HSE run on diamond cubic Si [No. 227], interstitial H atom, charge 0, spin 1/2, about D3d symmetry, nucleus: Si with 4 Si at 2.36 Å, 6.64 Å from the atom with the most spin, mean of 2 alike (remark: this charge is never the stable one; probably depends on the cell's size) finished: Voronoi atomic spin population ρ = 0.001 electrons, l = 0 projected spin population in the atom's PAW sphere = 0.001 electrons